First-principles data

When a neutral Pd vacancy in a sheet of PdCl2 (36-atom cell) is calculated with PBEsol, the ionization potential is 6.3 eV.
When a (11-20) film of RbBS2 (about 8 Å thick, with Na for the outermost Rb) is calculated with PBEsol, the ionization potential is 5.0 eV.
Measurements on CuSbS2 (Pnma) find an ionisation energy of 4.98 eV (thermally treated, after in vacuo surface cleaning, residual Na and oxide, XPS). We ran r²SCAN on the CuSbS₂(110) surface (C2/c) (14.7 Å film) and found that its ionization potential is 4.7 eV.
We ran vdW-DF-cx on the K₂TeBr₄I₂(001) surface (C2/m) (19.3 Å film) and found that its ionization potential is 5.9 eV.
When the (10-10) surface of Cs2Sb2Al2O7 (P-3m1) (9.9 Å film) is calculated with r²SCAN, the ionization potential is 3.8 eV.
When the ordered Sr₀.₈Ca₀.₂O(110) surface (I4/m) (22.6 Å film) is calculated with PBEsol, the ionization potential is 3.5 eV.
When the (11-20) surface of BaLaNO (R3m) (5.7 Å film) is calculated with PBEsol+D3, the ionization potential is 2.2 eV.
We ran MS0 on the NaLi₂LaP₂(112̄0) surface (P3̄m1) (6.4 Å film) and found that its ionization potential is 3.8 eV.
We ran LDA on a 2D slab of MoSSe (R3m) (2 layers) (remark: doubtful) and found that its ionization potential is 4.9 eV.
We ran HISS on the ordered Rb₀.₅K₀.₅C(010) surface (Pnma) (11.4 Å film) and found that its ionization potential is 4.7 eV.
We ran LDA on a 2D slab of HfPtS₃Se (remark: doubtful) and found that its ionization potential is 6.3 eV.
We ran HSE06 on a (110)-oriented slab of CdO (about 11 Å thick) (remark: doubtful: this k-mesh is coarse for a metal) and found that its ionization potential is 5.4 eV.
When the (100) surface of Rb2KTcO4 (I-4) (15.8 Å film) is calculated with WC, the ionization potential is 2.5 eV.
When the (10-11) surface of SrPtO3 (R-3) (9.2 Å film) is calculated with r2SCAN+rVV10, the ionization potential is 5.1 eV.
When a 2D slab of GeO (Pca2₁) (1 layer) is calculated with r2SCAN+rVV10, the ionization potential is 6.1 eV.
We ran r²SCAN on the BaWN₃(010) surface (C2/m) (7.7 Å film) and found that its ionization potential is 2.9 eV.